Calculated properties

r²SCAN+rVV10 predicts that the reaction In-O + NH3 → In-NH2 + H-O of one molecule with one In-O bond in a-In₂O₃ (reaction product at a typical 2.16 Å bond, attacked In 6-fold coordinated by O, leaving O bound to 4 In at 100°, 110° and 127° to the bond) (remark: a learned potential made the glass; other bonds change too) has a net Bader charge of the indium atom under attack of 1.88 e, a Bader charge q(O) of the leaving atom of -1.31 e, an AIM charge on the nitrogen atom from the reactant molecule of -1.36 e and a Bader charge of the transferred hydrogen of 0.63 e.

HSE06 on r²SCAN geometries gives an O atom (bonded to 3 Ga; 2.80 Å from the defect) at an O vacancy with one H 2.9 Å away (charge -1; as H on metal; the missing O was bonded to 3 Ga; the metals nearest to the vacant site are Ga at 1.5 Å, Ga at 1.6 Å, Ga at 2.1 Å, Ga at 3.1 Å and Ga at 3.5 Å) in a-GaZnO (Ga:Zn = 5:1) (remark: such values missed their lab check; a learned potential made the glass; metals trap two of the electrons) a ¹⁷O NMR quadrupolar coupling parameter C_Q of 6.23 MHz.

ωB97M-V/SMD//B3LYP-D4 predicts that the second intermediate in the aqueous cleavage of the Si-Si bond of SiHF-Si on an edge of a ten-atom cage cut from silicon and capped with H, as on a (100) face (a cluster model of silicon) by water (helped by NH3) (3 further explicit waters, etchant at 1 mol/L, associative path; at this point: with the bond broken and a new group on the center) has an IAO atomic charge at the Si centre of 1.29 e, a partial charge on the leaving silicon from intrinsic atomic orbital analysis of -0.38 e and a Si–O Wiberg index for the newly created bond of 0.77.

rev-vdW-DF2 gives a single P adatom on 1L-WS₂ (remark: the same calculation in r2SCAN+rVV10 missed its lab check on barriers; the search for paths was incomplete; a saddle lies slightly off the traced path; assumes that the spin changes freely along the path) a lowest hopping diffusion barrier of 0.508 eV.

HSE06 hybrid DFT gives near-interfacial O_i defect in an a-Al₂O₃/a-InGa₃Zn₂O₈ stack (amorphous InGa₃Zn₂O₈ layer, 6.9 Å away from interface 2, bonded to 2 oxygen when the charge is +2, and to 1 gallium and 2 indium when it is -2) (remark: one site in one model; a metastable level; includes a wider rearrangement of the stack; the defect moves or rebonds away from this site; not converged with the cell's size; its depth differs with its charge; this method missed its lab check; includes rebonding) an E − E_V of amorphous InGa₃Zn₂O₈ for the vertical -1 → -2 transition of 2.89 eV, a reorganization energy in the final charge state, q = -1 → -2 of 1.55 eV, an E − E_V of amorphous InGa₃Zn₂O₈ for the vertical -2 → -1 transition of 0.29 eV, a reorganization energy in the final charge state, q = -2 → -1 of 1.05 eV and an offset ΔQ of the potential energy minima in the configuration coordinate diagram, -1/-2 of 7.4 amu^½ Å.

r²SCAN ΔSCF on r²SCAN+rVV10 geometries predicts that an O atom (bonded to C, and to 3 La of the surface) of intact adsorbed Mo(CO)6 on bare hexagonal La₂O₃(0001) surface (surface coverage 0.83 nm⁻²) (remark: its lab check passed, but had no case like this; the substrate's O line converged slowly; a bond of the surface opens) has a ΔBE_initial(O 1s) vs. substrate peak of 1.79 eV.

optB88-vdW//rev-vdW-DF2 gives the reaction Rh(C2H4)2(acac)* + O* → Rh(CH3C(O)CHC(CH2)O)(C2H4)2* + OH* on Rh(211) precovered with 7.9 O per nm² (1.78 nm² cell, acac: acetylacetonate) (remark: the same calculation in rev-vdW-DF2 missed its lab check on clean surfaces' barriers; the barrier may be too high, as the path starts above the reactants' lowest state; it binds differently on the clean surface; the clean surface's cell may differ in width) an E_TS(covered) − E_TS(clean), both relative to the gas phase of 2.40 eV.

RPBE//r²SCAN+rVV10 predicts that the reaction Ni* + 2 Cl* + H(Me2amd)(g) → NiCl(Me2amd)(g) + HCl(g) (Me2amd = N,N'-dimethylacetamidinate) at the added Ni atom (originally bonded to 4 Cl) on (101̄4) NiCl₂ with one additional NiCl₂ unit (1.44 nm² supercell) (remark: r2SCAN+rVV10 missed its lab check on which materials etch; its electronic state is in doubt) has an overall reaction energy per atom removed of 0.45 eV.

DFT-LDA gives titanium-doped HfO₂, antipolar orthorhombic phase (Pbca), dopant concentration 12.5% of cation sites (coherent with the (111) plane of the polar phase at -2% biaxial strain, in its own most stable orientation, one SQS supercell (Hf₂₈Ti₄O₆₄)) (remark: not checked against measurements) an energy above the polar Pca2_1 film of -22.1 meV per formula unit.

r²SCAN on HSE06 geometries gives Ga on As's site next to N on As's site in zinc-blende GaAs (F-43m) (charge 0, spin 1, about Cs symmetry, nucleus: As with 4 Ga at 2.44 to 2.56 Å, 3.81 Å from the atom with the most spin, mean of 2 alike) (remark: the ground state is unsure; the isotropic part lacks core polarization; in a test radical the isotropic part was over 25% off the all-electron value) a ⁷⁵As isotropic hfcc of 29.4 MHz and a ⁷⁵As anisotropic HFCC (A∥ − A_iso)/2 of 6.75 MHz.

ωB97X-D3(BJ) predicts that the transition state of the gas-phase insertion Pt(MeCp)(CH3)3 + SiF2 → Pt(SiF2CH3)(MeCp)(CH3)2 (on the singlet surface) has a magnitude of the imaginary vibrational frequency of 223 1/cm and a sum of Hirshfeld atomic charges Σq over the fragment from reactant 1 of 0.15 e.

r²SCAN+rVV10 gives one Pt adatom at the A step of Cu(111), the step with a square microfacet (remark: this method missed its lab check on barriers; the adatom is metastable, as it's lower once it enters or rearranges the surface) an upper-terrace surface diffusion activation energy, hop mechanism of 0.076 eV, a barrier to adatom hopping along the ascending step edge, on the lower terrace side of 0.522 eV, an energy barrier for an adatom at the upper step edge to hop down to the lower terrace of 1.104 eV, an excess energy of the hop-down transition state over the terrace-hop transition state of 0.895 eV, a step-descent barrier by exchange, from the upper step edge of 0.105 eV and a saddle-point energy for step descent by exchange relative to the terrace-diffusion saddle point of -0.104 eV.

r2SCAN meta-GGA gives an O atom (bonded to 1 In, 1 Ga and 1 Zn; 2.96 Å from the defect) at interstitial H (charge +1; as a hydroxyl; nearest metals Ga at 2.4 Å, Zn at 2.4 Å, Ga at 2.9 Å, Zn at 3.0 Å and In at 3.3 Å) in amorphous InGaZnO_x (In/Ga/Zn molar ratio 2/1/2) (remark: not checked against measurements; a learned potential made the glass; without the cell's charged background, about 0.2 eV higher per unit of positive charge; with the core hole its sign may differ) an initial-state O 1s core-level binding energy shift relative to the O average in the defect-free film of 0.12 eV and an initial-state oxygen 1s core-electron binding energy minus that of the same atom without the defect of 0.04 eV.

optB88-vdW//rev-vdW-DF2 predicts that the reaction Co(iPr-dad)2(g) + Al(CH3CH(CH2)CH3)3(g) → CoAl(s) + 3 CH3C(CH2)CH3(g) + 4 CH3CCH(g) + 4 HCN(g) + 15/2 H2(g) (iPr-dad: 1,4-diisopropyl-1,4-diazabutadiene) (remark: this method missed its lab check, putting depositions too far uphill) has a reaction energy (electronic) of 16.84 eV, a Δ_rG at 200 °C, p_i = 1 bar for every gas of 2.48 eV, a Δ_rG at 300 °C, p_i = 1 bar for every gas of -0.01 eV and a Δ_rG at 400 °C, p_i = 1 bar for every gas of -2.51 eV.

rev-vdW-DF2 gives an ordered monolayer of the carboxylic acid C7H5F9O2 (R-COOH → RCOO* + ½ H2, R = 1H,1H,2H,2H-perfluorohexyl) on clean NiAl(110) surface (remark: this kind of calculation missed its lab check) a surface coverage that minimizes the energy per molecule (out of 2.47, 2.89 and 3.46) of 2.89 molecules/nm².

ωB97M-V//r²SCAN+rVV10 predicts that CF₂ adsorbed on GaN(101̄0) with one OH on each top Ga and one H on each top N (adsorbed without dissociation, 1.01/nm²) (remark: not checked against measurements; at best metastable, as a reacted form is lower in r2SCAN+rVV10; a bond of the surface opens) has an E_ad (negative values indicate attraction to the surface) of -0.87 eV.

HSE06 hybrid DFT predicts that Crᵢ in romarchite (SnO) (remark: an unsure finite-size correction; a lower state may be missing; less sure for a partly filled d or f shell; this method missed its lab check) has a (+1/0) charge transition level below the CBM of 0.01 eV.

RPBE on rescaled r²SCAN geometries gives S bound to the Ti vacancy in AlTiN₂ (I4₁/amd, no. 141) (S coordinated to 2 N, one Al atom shifted from its own site onto the Ti sublattice) (remark: not checked against measurements; the small cell strains the interstitial, raising its energy; the lone vacancy reconstructs, with one Al atom moved from its own site to a site of Ti) a ZPE-uncorrected E_bind(S_i–vacancy) with attraction taken as positive of 1.25 eV and a zero-point-corrected vacancy binding energy E_bind of interstitial S (ZPE from r2SCAN, positive when binding is favorable) of 1.25 eV.

r2SCAN meta-GGA gives Ni at the Cu(111)/N-terminated wurtzite AlN(0001̄) coincidence interface (preferred interstitial site, one solute in every 0.72 nm², 13:9 surface cells coincident, 13.9° twist, AlN lattice strained by -2.2% and -2.2%) (remark: not checked against measurements; an idealized interface, with no sites tried inside the AlN; the cell's two interfaces act on each other across the thin layer) a segregation energy relative to a substitutional site in bulk Cu (negative = favorable segregation) of 0.19 eV.

PBEsol on r²SCAN geometries predicts that Si(N) in Ta₄N₃ (I4/mmm, no. 139) (vacancy-ordered rock-salt structure, lowest-energy inequivalent site) (remark: not checked against measurements) has a dissolution energy of Si with bulk Si and N₂ as reference states of 5.66 eV.

LAK on r²SCAN geometries predicts that a Ga atom (bonded to 4 O; 2.68 Å from the defect) at interstitial H (charge -1; as a hydroxyl; nearest metals Ga at 2.4 Å, Ga at 2.6 Å, Ga at 2.7 Å, Ga at 2.7 Å and Ga at 2.8 Å) in a-InGaO (In:Ga = 1:5) (remark: such values missed their lab check; a learned potential made the glass; metals trap two of the electrons, and in HSE06 such forms are almost never as stable as charge +1) has a ⁷¹Ga quadrupole coupling C_Q (eQV_zz/h) of 18.0 MHz.

DD-RSH-CAM gives Fe(Al) in CuAu-I Ga₀.₅Al₀.₅As (ordered phase of the alloy) (remark: less sure for a partly filled d or f shell; this method missed its lab check) a (0/−1) charge transition level above the VBM of 0.60 eV and a (0/−1) charge transition level below the CBM of 1.41 eV.

ωB97M-V/SMD//B3LYP-D4 predicts that the aqueous cleavage of the Si-H bond of Si(SiH3)3-H (a cluster model of silicon) by water (helped by F⁻) (3 additional explicit water molecules, 1 M etchant, associative mechanism) (remark: this method missed its lab check) has an electronic energy of the intermediate (IM, adduct) relative to the separated-reactant asymptote of 39.8 kJ/mol.

rev-vdW-DF2 gives the band of the antisymmetric C-H stretch of CH3 bonded to Si (6 modes per cell) at the reacting site before the step O-SiMe3* + SiH(NMe2)3 → O-SiH(NMe2)2* + SiMe3(NMe2) (earlier: SiMe3(NMe2) binds at O-H and loses NMe2 as HNMe2) on α-cristobalite SiO2(101) with 4.9 single silanols per nm² (1.6 nm² cell) (remark: not checked against measurements) a surface-normal component of the infrared intensity per cell of 14 km/mol.

HSE06 hybrid DFT predicts that an N atom (bonded to 3 Si at 1.71 to 1.76 Å; 6.6 Å from the defect's centre; 2.9 Å into the amorphous Si3N4 from the interface) at interstitial O (charge -2; 0.8 Å into the amorphous SiO2 from the interface) in a stack of SiO2 on Si3N4 (remark: one small model of the interface; atoms move off their sites) has a ground-state N partial charge from intrinsic atomic orbitals of -1.13 e.

r²SCAN on HSE06 geometries predicts that an interstitial H atom paired with a vanadium atom occupying a Si lattice site in 4H-SiC (4H polytype, charge -2, spin 1, on the quasi-cubic site of Si, about Cs symmetry, nucleus: Si with 4 C at 1.83 to 1.90 Å, 3.16 Å from the atom with the most spin, mean of 3 alike) has an integrated spin magnetization in the atom's Voronoi volume of 0.010 electrons.

optB88-vdW//rev-vdW-DF2 gives SiH₄* → SiH₃* + H* on the Si-terminated NbSi₂(101̄2) surface with 3.9 N(CH₃)₂/nm² preadsorbed (supercell area of 1.53 nm²) (remark: the same calculation in rev-vdW-DF2 missed its lab check on clean surfaces' barriers; the layer rearranges into a higher form than its reference, and a lower one may exist; any barrier to entering the layer is left out) a transition-state level on the energy profile, with the gas-phase reactant as zero of -0.14 eV.

r²SCAN+rVV10 predicts that the etch step (*Si)2SiBr2 → the surface without it + SiBr2(g) (SiBr2 leaving; once the site has reacted with 1 Br2) on silicon (100)-(2×1) with a single bromine on each dimer atom (1.18 nm² supercell) (remark: this method missed its lab check on barriers; includes the strain of a crowded layer; one ligand starts as a bridge to another atom; other bonds change too) has a kinetic barrier of 1.10 eV, a reverse barrier from the adsorbed products of 0.72 eV and a largest cumulative energy rise from any state to a later one on the reaction and desorption pathway of 1.10 eV.

HSE06-D3(BJ)//r²SCAN+rVV10 gives a neutral As atom on C's site in H-terminated C(001)-2×1 diamond (1.01 nm² supercell) (remark: r2SCAN+rVV10 missed its lab check; a carrier lies partly on the slab's underside; includes a rearrangement of the surface; its electronic state is in doubt; may include the trapping of the dopant's carrier) a ΔE_seg (L9 → L1, surface layer), <0 favourable of -5.35 eV, a segregation energy from the ninth to the second atomic layer, negative if favourable of -4.10 eV and a segregation energy from layer 9 to the outermost layer with the H at that surface site desorbed as ½ H₂, negative if favored of -7.55 eV.

LAK on r²SCAN geometries predicts that an O atom (bonded to 2 In and 3 Zn at 2.06 to 2.49 Å) in amorphous InGaZnO_x (In/Ga/Zn molar ratio 3/1/1) (pristine structure from quench run 8) (remark: such values missed their lab check; a learned potential made the glass) has a ¹⁷O NMR quadrupolar coupling parameter C_Q of -2.08 MHz.

rev-vdW-DF2 predicts that the H-elimination step Mo((CH₃)₃CN)2(N(CH₃)₂)2* → Mo((CH₃)₃CN)2(CH₃NCH₂)(N(CH₃)₂)* + H* on an Mo(110) surface carrying 14.3 Zn atoms nm⁻² (supercell area of 1.75 nm²) (remark: this method missed its lab check on clean surfaces' barriers) has a barrier height from the adsorbed reactant to the transition state of 1.53 eV and a transition-state level on the energy profile, with the gas-phase reactant as zero of 0.34 eV.

RPBE predicts that N in fcc Ir: grain-boundary diffusion, Σ9 (221)[11̄0] symmetric tilt (remark: the same calculation in r2SCAN missed its lab check) has a Q ∥ [11̄0] (incl. any defect formation) of 0.61 eV, a Q ∥ [114̄] (incl. any defect formation) of 1.68 eV, a minimum activation energy over directions, referenced to bulk diffusion of -1.40 eV and a minimum Q_gb plus segregation energy, relative to lattice diffusion of -2.47 eV.